We ran r2SCANh on ScCuSe2 [P-3m1] and found that its calculated band-gap energy is 1.0 eV.
We ran r2SCAN+rVV10 on SnC2N2Te2 [#2] and found that its calculated band-gap energy is 1.9 eV.